1. ZrTaW2C4 in P21/m, (010) surface, 7.8 Å film: r2SCAN+SOC calculated band gap Eg 0.00 eV
2. Ru2Rh2NiAl5 in P4mm, #99: GAM calculated band gap Eg 0.00 eV
3. SiGe in Fmmm, (010) surface, 14.3 Å film, hydrogen-capped: GW (G0W0@r2SCAN) calculated band gap Eg 1.28 eV [experiment: Si0.5Ge0.5 (alloy, amorphous): optical gap 1.45 eV (film, hydrogenated a-Si,Ge:H, about 50 at.% Ge, glow discharge, Tauc plot)]
4. Hf2Nb3TiC6 in C2/m, #12: HSE calculated band gap Eg 0.00 eV
5. WAl, slab model of the (001) surface, ~12 Å thick ({100} of the parent cubic lattice), outermost Al replaced by Si: HSE calculated band gap Eg 0.00 eV
6. ordered Ba0.5Ca0.5As in P-6m2, #187: HSE12 calculated band gap Eg 0.78 eV
7. SnF3 in Fm-3m, (001) surface, 8.7 Å film: HSE calculated band gap Eg 5.09 eV
8. Ti3Rh4Au in R-3m, (10-10) surface, 6.3 Å film: HSE calculated band gap Eg 0.00 eV
9. (100)-oriented Ti6Ni2N surface in C2/m, #12, t_film = 20.1 Å: GGA-PBEsol calculated band gap Eg 0.00 eV
10. MoCoNi2, slab model of the (001) surface, ~8 Å slab cut parallel to {0001} of the hexagonal parent structure, with Pt occupying the outermost Co sites: GGA-PBEsol calculated band gap Eg 0.00 eV
11. NbMoCuAl3 in P63mc, #186: HSE calculated band gap Eg 0.00 eV
12. Hf6Ga2N in Fm-3m, #225: HSE calculated band gap Eg 0.00 eV